First-principles data

We ran r2SCAN+D4 on a 2D sheet of antimony sulfide and found that its ionisation energy is 5.50 eV.
When the orthorhombic BiCaO2I(110) surface (space group #63) (20.9-Å-thick slab) is calculated with PBEsol, the ionisation energy is 5.24 eV.
When the orthorhombic GeSi5(100) surface (space group #31) (slab thickness 7.7 Å, H-passivated) is calculated with SCAN, the ionisation energy is 4.89 eV.
We ran PBEsol on neutral hydrogen in an interstitial position (H_i) in tetragonal NiUAs2 (space group #129) (calculated in a cell of 32 atoms) and found that its maximum host-atom displacement is 0.159 Å.